Computed values

crystal, system, functional, remark, result
interstitial C at the coincidence interface of B20 CoSi(001) with Ti-terminated TiN(111), "interfacial solute density of one atom per 1.15 nm², 6:15 surface cells in coincidence at 0°, TiN side strained by 1.5% and -2.4%", DFT-PBEsol, "the same calculation in r2SCAN missed its lab check; an idealized interface, with no sites tried inside the TiN; the interface was relaxed in a higher electronic state; the conductor would break within itself first", "solute-induced change in the work of separation per solute atom in the Rice-Wang model, solute on the CoSi side after fracture (negative = embrittling) 1.36 eV"
Pd at the coincidence-lattice interface between Cu(111) and Si-terminated 3C-SiC(111), "interfacial solute density of one atom per 0.72 nm², 13:9 surface cells in coincidence at 13.9°, SiC side strained by -1.4% and -1.4%", RPBE, "the same calculation in r2SCAN missed its lab check; an idealized interface, with no sites tried inside the SiC; the conductor would break within itself first", "solute-induced change in the work of separation per solute atom in the Rice-Wang model, solute on the Cu side after fracture (negative = embrittling) 0.13 eV"
B at the bcc Mo Σ11 (113)[1-10] symmetric tilt boundary, 0.99 nm² per solute atom, DFT-PBEsol, only its sign in r2SCAN was checked against measurements, "change in ideal work of separation per segregant atom, Rice-Wang thermodynamic model, segregant remaining at its as-fractured site (negative if embrittling) 0.90 eV"
interfacial Cl in the Ru(0001)/β-Si3N4(0001) coincidence-lattice supercell, "interfacial solute density of one atom per 1.58 nm², 25:3 surface cells in coincidence at 30°, Si3N4 side strained by 2.6% and 2.6%", DFT-PBEsol, "the same calculation in r2SCAN missed its lab check; an idealized interface, with no sites tried inside the Si3N4", "solute-induced change in the work of separation per solute atom in the Rice-Wang model, solute on the Ru side after fracture (negative = embrittling) -3.43 eV"